DFT (LDA) predicts that a neutral Te vacancy (next to 3 Sb) in a sheet of SnScSbTe4 (28-atom cell) has a thickness d from the bottommost to the topmost atom of 10.57 Å, an average outward displacement of the defect's nearest neighbors of -0.160 Å and a maximum atomic displacement in the host lattice of 0.173 Å.
DFT-r2SCAN predicts that a neutral molybdenum antisite on the sulfur site in a sheet of molybdenum disulfide (MoS2) (36-atom cell) has a thickness d from the bottommost to the topmost atom of 3.525 Å, an average outward displacement of the defect's nearest neighbors of 0.034 Å and a maximum atomic displacement in the host lattice of 0.112 Å.
DFT-PBEsol gives the neutral selenium vacancy (next to 3 Bi and 3 In) in a sheet of BiInSe3 (35-atom cell) a thickness d from the bottommost to the topmost atom of 6.766 Å, an average outward displacement of the defect's nearest neighbors of -0.030 Å and a maximum atomic displacement in the host lattice of 0.271 Å.
DFT-PBEsol predicts that a film, in (100) orientation, of sodium hydrosulfide (NaHS) (about 11 Å thick (on the ordered crystal's own axes), with K for the outermost Na) has a thickness d from the bottommost to the topmost atom of 9.874 Å and a shortest interatomic distance between a substituted site and the remainder of the film of 2.800 Å.
DFT-PBEsol gives an arsenic atom occupying a selenium lattice site (site 1 of 4) in a sheet of Sn2GeS2Se4 (8.33% As) a thickness d from the bottommost to the topmost atom of 3.393 Å, an average bond length at the dopant site (3 nearest neighbors) of 2.435 Å and a change in the in-plane area per atom of 0.756 %.
DFT-PBEsol predicts that an aluminum atom occupying a germanium lattice site in a sheet of SnGeS4 (16.7% Al) has a thickness d from the bottommost to the topmost atom of 2.936 Å, an average bond length at the dopant site (6 nearest neighbors) of 2.450 Å and a change in the in-plane area per atom of -0.546 %.
DFT-PBEsol predicts that V substituting for Mo in a sheet of WMoS2Te2 (under +2.4% of biaxial strain in its plane, 25% V) has a thickness d from the bottommost to the topmost atom of 3.628 Å, an average bond length at the dopant site (6 nearest neighbors) of 2.489 Å and a change in the in-plane area per atom of 0.000 %.
DFT-PBEsol predicts that a bromine atom occupying a tellurium lattice site (next to 2 Mo and 1 W) in a sheet of WMoTe4 (6.25% Br) has a thickness d from the bottommost to the topmost atom of 3.722 Å, an average bond length at the dopant site (3 nearest neighbors) of 2.583 Å and a change in the in-plane area per atom of -0.671 %.
DFT-PBEsol gives a silicon atom occupying an antimony lattice site in a sheet of BiSbTe3 (under +0.8% of biaxial strain in its plane, 14.3% Si) a thickness d from the bottommost to the topmost atom of 7.368 Å, an average bond length at the dopant site (6 nearest neighbors) of 2.851 Å and a change in the in-plane area per atom of 0.000 %.
DFT-PBEsol predicts that a neutral S vacancy in a sheet of WS2 (36-atom cell) has a thickness d from the bottommost to the topmost atom of 3.252 Å, an average outward displacement of the defect's nearest neighbors of -0.020 Å and a maximum atomic displacement in the host lattice of 0.091 Å.
DFT-r2SCAN predicts that the neutral oxygen vacancy in a sheet of thallium(I) oxide (Tl2O) (36-atom cell) has a thickness d from the bottommost to the topmost atom of 3.082 Å, an average outward displacement of the defect's nearest neighbors of -0.015 Å and a maximum atomic displacement in the host lattice of 0.051 Å.
PBE+D3(BJ) gives a sheet of GaS (P63mc) (3 layers) (remark: doubtful) a thickness d from the bottommost to the topmost atom of 20.01 Å.
DFT-PBEsol predicts that a neutral S vacancy in a sheet of Ge2SSe (32-atom cell) has a thickness d from the bottommost to the topmost atom of 2.523 Å, an average outward displacement of the defect's nearest neighbors of -0.347 Å and a maximum atomic displacement in the host lattice of 0.468 Å.
DFT-PBEsol predicts that Ga substituting for Ge (site 1 of 2) in a sheet of GeAsSe (12.5% Ga) has a thickness d from the bottommost to the topmost atom of 3.485 Å, an average bond length at the dopant site (4 nearest neighbors) of 2.449 Å and a change in the in-plane area per atom of 0.092 %.
DFT-PBEsol gives Bi substituting for Se in a sheet of SnPtS2Se2 (12.5% Bi) a thickness d from the bottommost to the topmost atom of 3.288 Å, an average bond length at the dopant site (3 nearest neighbors) of 2.829 Å and a change in the in-plane area per atom of 0.885 %.
DFT-PBEsol gives an antimony atom occupying a tin lattice site in a sheet of tin monoxide (SnO) (25% Sb) a thickness d from the bottommost to the topmost atom of 2.469 Å.
DFT-PBE gives a (111) film of SrH2 (about 10 Å thick, with Cl for the outermost H) a thickness d from the bottommost to the topmost atom of 9.934 Å and a shortest interatomic distance between a substituted site and the remainder of the film of 2.855 Å.
DFT-PBEsol predicts that Cl substituting for Te in a sheet of CuTe (6.25% Cl) has a thickness d from the bottommost to the topmost atom of 3.862 Å, an average bond length at the dopant site (4 nearest neighbors) of 2.462 Å and a change in the in-plane area per atom of 0.476 %.
DFT-PBEsol gives C substituting for N (site 2 of 2) in a sheet of ScNbN2Br2 (12.5% C) a thickness d from the bottommost to the topmost atom of 5.747 Å, an average bond length at the dopant site (4 nearest neighbors) of 2.145 Å and a change in the in-plane area per atom of 0.430 %.
DFT-PBE predicts that a neutral Se-on-Te antisite (next to 1 Bi and 2 In) in a sheet of Bi2InSbTe3Se3 (20-atom cell) has a thickness d from the bottommost to the topmost atom of 7.365 Å, an average outward displacement of the defect's nearest neighbors of -0.035 Å and a maximum atomic displacement in the host lattice of 0.064 Å.
rVV10 gives a neutral arsenic antisite on the indium site (next to 1 As and 5 Br) in a sheet of Bi2In2As3Br3 (20-atom cell) a thickness d from the bottommost to the topmost atom of 7.587 Å, an average outward displacement of the defect's nearest neighbors of -0.031 Å and a maximum atomic displacement in the host lattice of 0.670 Å.
DFT-PBEsol gives a germanium atom occupying a silicon lattice site in a sheet of SnSiTe (12.5% Ge) a thickness d from the bottommost to the topmost atom of 7.779 Å, an average bond length at the dopant site (4 nearest neighbors) of 2.695 Å and a change in the in-plane area per atom of 1.323 %.
DFT-PBEsol gives nitrogen on a lattice site in a sheet of carbon (C) (under +1.5% of biaxial strain in its plane, 12.5% N) a thickness d from the bottommost to the topmost atom of 0.000 Å, an average bond length at the dopant site (3 nearest neighbors) of 1.442 Å and a change in the in-plane area per atom of 0.000 %.
r2SCAN+D3(BJ) predicts that a sheet of SnF4 (I4/mmm) (2 layers) (remark: doubtful) has a thickness d from the bottommost to the topmost atom of 7.650 Å and an average spacing between neighboring layers of 3.893 Å.
DFT-PBEsol gives a film, in (111) orientation, of LiCd (about 8 Å thick) (remark: doubtful) a thickness d from the bottommost to the topmost atom of 6.368 Å.
DFT-PBE predicts that a phosphorus atom occupying a selenium lattice site (next to 3 Sb) in a sheet of InSbSe3 (4.76% P) has a thickness d from the bottommost to the topmost atom of 6.708 Å, an average bond length at the dopant site (3 nearest neighbors) of 2.638 Å and a change in the in-plane area per atom of -1.370 %.
DFT-PBE predicts that the neutral sulfur vacancy (site 3 of 6) in a sheet of Bi3SbS6 (30-atom cell) has a thickness d from the bottommost to the topmost atom of 5.419 Å, an average outward displacement of the defect's nearest neighbors of -0.214 Å and a maximum atomic displacement in the host lattice of 0.215 Å.
DFT-PBE gives a neutral Te vacancy (site 2 of 3) in a sheet of Sb4S3Te3 (20-atom cell) a thickness d from the bottommost to the topmost atom of 7.158 Å, an average outward displacement of the defect's nearest neighbors of -0.125 Å and a maximum atomic displacement in the host lattice of 0.515 Å.
DFT-PBE predicts that a neutral tellurium antisite on the selenium site in a sheet of InGaSeTe (36-atom cell) has a thickness d from the bottommost to the topmost atom of 5.481 Å, an average outward displacement of the defect's nearest neighbors of 0.036 Å and a maximum atomic displacement in the host lattice of 0.055 Å.
DFT-PBE gives the neutral carbon vacancy (site 1 of 3) in a sheet of Pb3Si2C3 (32-atom cell) a thickness d from the bottommost to the topmost atom of 12.11 Å, an average outward displacement of the defect's nearest neighbors of -1.669 Å and a maximum atomic displacement in the host lattice of 1.669 Å.
DFT-PBE predicts that a cadmium atom occupying an antimony lattice site (5-fold site) in a sheet of antimony trisulfide (Sb2S3) (8.33% Cd) has a thickness d from the bottommost to the topmost atom of 5.129 Å, an average bond length at the dopant site (5 nearest neighbors) of 2.698 Å and a change in the in-plane area per atom of -2.559 %.
DFT-r2SCAN predicts that a bismuth atom occupying a niobium lattice site in a sheet of NbWSe4 (25% Bi) has a thickness d from the bottommost to the topmost atom of 3.460 Å, an average bond length at the dopant site (6 nearest neighbors) of 2.832 Å and a change in the in-plane area per atom of 3.647 %.